According to r2SCAN+rVV10, CsLaCd2Te2S2 (space group R-3m) has a bulk elastic modulus of 39 GPa.
At the G0W0 from r2SCAN level, MgCd₂In₂As₂Se₂S (space group Imm2, No. 44) (start: r²SCAN, carriers: electrons) shows a minimum eigenvalue of the G0W0 electron effective mass tensor of 0.09 m₀, a G₀W₀ conduction-band effective mass in the heavy-mass direction of 0.12 m₀, a m*_DOS (electrons, G0W0) of 0.11 m₀, an assured m*_DOS,e (G₀W₀) of 0.11 m₀, a G0W0 Fermi surface complexity factor for electrons of 0.9 and an assured G₀W₀ conduction-band complexity factor of 0.9.
According to DFT-HSE06, KIrO₂ (space group R3̄m, No. 166) has a calculated band gap of 3.37 eV.
According to evGW0, ordered Sn₀.₇₅Ge₀.₂₅O₂ (space group Immm, No. 71) has a calculated band gap of 3.56 eV.
At the r2SCANh level, NaTaWO₆ (space group P3, No. 143) shows a static ε_r of 14.9.
At the DFT-r2SCAN level, InI₃ (space group P3̄, No. 147) shows a crystallographic density D_x of 5.09 g/cm^3, an energy relative to competing phases of 29 meV per atom and a cohesive energy of 2.14 eV atom⁻¹. Experiment gives InI3 (P21/c) a cohesive energy of 2.06 eV per atom (heats of formation). Experiment gives InI3 (monoclinic, P21/c) a density of 4.69 g/cm³ (298 K).
At the r2SCAN+rVV10 level, Cs₂MgSnTe₄ (space group I4̄2m, No. 121) (temperature: 300) shows a κ_L along the highest-κ direction at 300 K (r2SCAN, BTE) of 1.53 W m⁻¹ K⁻¹, an isotopically pure average lattice thermal conductivity at 300 K (r2SCAN, BTE) of 1.04 W m⁻¹ K⁻¹, a four-phonon contribution to the total scattering rate of heat-carrying phonons at 300 K (BTE, r2SCAN) of 9.8 %, a Λ_50 at 300 K (phonon BTE, r2SCAN) of 13.6 nm, a lattice contribution to the thermal conductivity along a at 300 K (Boltzmann transport, r2SCAN functional) of 0.78 W m⁻¹ K⁻¹ and a κ_L along b at 300 K (r2SCAN, phonon BTE) of 0.78 W m⁻¹ K⁻¹.
At the G0W0 with spin-orbit coupling level, BaGe₂TeSe₄ (space group I4₁22, No. 98) shows a calculated band gap of 2.09 eV.
According to Boltzmann equation in the hybrid HSE06, BaPbAl₄O₈ (space group Pm, No. 6) (temperature: 300) has a direction-averaged lattice thermal conductivity κ_lat at 300 K from the HSE06 phonon BTE of 2.20 W m⁻¹ K⁻¹, a κ_L along the lowest-κ direction at 300 K (HSE06, BTE) of 1.86 W m⁻¹ K⁻¹, a κ_ph anisotropy ratio (max/min, 300 K, HSE06-BTE) of 1.32, a mean fractional phonon linewidth ⟨Γ/ω⟩ at T = 300 K from HSE06 of 2.7 % and a wave-like tunneling fraction of κ_L at 300 K from the Boltzmann transport equation with HSE06 of 27.10 %.
According to DFT-r2SCAN, YNiC2 (space group Amm2) has a mean atomic volume of 12.1 Å3/atom.
According to evGW0 from r2SCAN, ScBr₂Cl (space group Immm, No. 71) has a lowest direct quasiparticle bandgap at the evGW₀ level of 5.61 eV.
According to DFT-r2SCAN, the LiPdGa(011̄2) surface (space group P3̄m1, No. 164) has a work function Φ of 4.06 eV.
At the r2SCAN+rVV10 level, CsSn₂Cl₆ (space group Fm3̄m, No. 225) shows a mean atomic volume of 33.6 Å3/atom.
At the r2SCAN+rVV10 level, ordered ZnTe₀.₈S₀.₂ (space group Imm2, No. 44) shows a κ_L along the highest-κ direction at 300 K (r2SCAN, BTE) of 10.12 W m⁻¹ K⁻¹.
According to DFT-r2SCAN, CoOs₂As₆ (space group P1̄, No. 2) (gap: HSE06, wavelength: 248, thickness: 500) has a calculated E_P at the smallest direct gap of 0.20 eV.
According to r2SCAN+rVV10, Al₂CO (space group I4̄2d, No. 122) has a bulk elastic modulus of 169 GPa.
At the DFT-r2SCAN level, RhTe₂ (space group Pnma, No. 62) shows a crystallographic density D_x of 8.16 g/cm^3, an energy relative to competing phases of 25 meV per atom, a cohesive energy of 3.77 eV atom⁻¹ and a DOS at the Fermi level of 0.41 per eV per atom. When RhTe2 (pyrite, Pa-3) is measured, the density is 8.84 g/cm³ (polycrystal).
According to r2SCAN+rVV10, CuPdBrCl₃ (space group Pbam, No. 55) has a formation energy from the elements of -0.64 eV atom⁻¹.
At the DFT-r2SCAN level, LaNb3O8 (space group Amm2) shows a mean atomic volume of 13.3 Å3/atom.
According to r2SCAN+rVV10, ordered Hg₀.₂₅Zn₀.₇₅S (space group P4̄3m, No. 215) has a mean atomic volume of 20.8 Å3/atom.
At the r2SCAN+rVV10 level, Pb₃GeTe₃S (space group R3m, No. 160) (temperature: 300) shows a κ_ph ∥ c (300 K, BTE, r2SCAN) of 1.26 W m⁻¹ K⁻¹.
At the DFT-r2SCAN level, Li₃ScTi₄Co₂Ni₃Ge₅ (space group C2, No. 5) shows an elastic shear modulus of 92 GPa and a Young's modulus E of 226 GPa.
At the DFT-r2SCAN level, ScHf₂Ir₂PtBiSb₂ (space group Imm2, No. 44) shows a bulk elastic modulus of 145 GPa.
According to vdW-DF-cx, Al4Si (space group I4/mmm) has a crystallographic density D_x of 2.84 g/cm^3 and a DOS at the Fermi level of 0.379 per eV per atom.